Zn<sub>Cu</sub> (site 1 of 3) in Cu<sub>5</sub>In (Cmmm, No. 65) (1 in 30) was studied in r2SCAN meta-GGA, where its density of electronic states g(E) within roughly 0.4 eV on either side of the Fermi level equals 0.293 states/eV per atom. ordered Sc<sub>2</sub>S<sub>0.5</sub>Te<sub>2.5</sub> (P-1, No. 2) was studied in OFR2, where its density of electronic states g(E) within roughly 0.4 eV on either side of the Fermi level equals 0.226 states/eV per atom. Within HSEsol, Pd substituting for Cu in CuO (P42/mmc) (25% Pd) is found to have a density of electronic states g(E) within roughly 0.4 eV on either side of the Fermi level of 0.384 states/eV per atom. Neutral Au<sub>Y</sub> in YAu<sub>6</sub>Al (C2/m, No. 12) (32-atom cell) was studied in DFT-LDA, where its density of electronic states g(E) within roughly 0.4 eV on either side of the Fermi level equals 0.319 states/eV per atom. Within BLYP, La<sub>2</sub>Ag<sub>4</sub>ZnGa<sub>3</sub> (P-4m2, No. 115) is found to have a density of electronic states g(E) within roughly 0.4 eV on either side of the Fermi level of 0.667 states/eV per atom. InHf5N4 (C2/m) was studied in r2SCAN meta-GGA, where its density of electronic states g(E) within roughly 0.4 eV on either side of the Fermi level equals 0.505 states/eV per atom. Ca<sub>5</sub>Bi<sub>3</sub>O (Fmmm, No. 69) was studied in HSE12s, where its density of electronic states g(E) within roughly 0.4 eV on either side of the Fermi level equals 0.213 states/eV per atom. Within LAK, As<sub>Si</sub> in Ti<sub>2</sub>VSi<sub>2</sub> (P4/mbm, No. 127) (1 in 12) is found to have a density of electronic states g(E) within roughly 0.4 eV on either side of the Fermi level of 0.507 states/eV per atom. Within AM05, Hf6ZrN7 (C2/m) is found to have a density of electronic states g(E) within roughly 0.4 eV on either side of the Fermi level of 0.311 states/eV per atom. Neutral La<sub>i</sub> in Ca<sub>2</sub>LaAl<sub>9</sub> (C2/m, No. 12) (36-atom cell) was studied in optB88-vdW, where its density of electronic states g(E) within roughly 0.4 eV on either side of the Fermi level equals 0.440 states/eV per atom. Within DFT (PBEsol), Fe<sub>In</sub> in Sc<sub>2</sub>InSe (P6<sub>3</sub>/mmc, No. 194) (1 in 8) is found to have a density of electronic states g(E) within roughly 0.4 eV on either side of the Fermi level of 0.582 states/eV per atom, a spin polarization near the Fermi level of -1.30 %, a total spin moment per cell of 0.313 Bohr magnetons and a largest atomic spin magnetic moment of 0.872 Bohr magnetons. Within r2SCAN+rVV10, Ag<sub>Fe</sub> in B2 FeSi (6.25% Ag) (remark: doubtful) is found to have a density of electronic states g(E) within roughly 0.4 eV on either side of the Fermi level of 0.394 states/eV per atom.